{"formula": "vacancy-ordered double perovskite K2PtBr6", "sg": "Fm-3m", "case": "(111) surface, 18.3 Å film", "xc": "DFT (LDA)", "electron affinity [eV]": 5.35}
{"formula": "zinc-blende CdSe", "sg": "F-43m", "case": "indium dopant on a cadmium site (InCd), sublattice concentration 1/16", "observed": "undoped CdSe (zincblende, F-43m): band gap = 1.7 eV (300 K)", "xc": "HSEsol", "remark": "doubtful", "calculated widest gap near the Fermi level [eV]": 0.860, "net spin moment of the cell [μB]": 0.998}